| compound | space group | system | theory | remark | number of singly occupied orbitals in the +2 charge state | number of singly occupied orbitals in the +1 charge state | number of singly occupied orbitals in the 0 charge state | number of singly occupied orbitals in the -1 charge state | number of singly occupied orbitals in the -3 charge state | local magnetic moment on the Mn atom in charge state +2, within its PAW sphere [Bohr magnetons] |
|---|---|---|---|---|---|---|---|---|---|---|
| orthorhombic GeAsSe | Pnna, no. 52 | manganese at an interstitial site | r2SCAN+rVV10 | a lower state may be missing | 5 | 4 | 5 | 4 | 4 | 4.37 |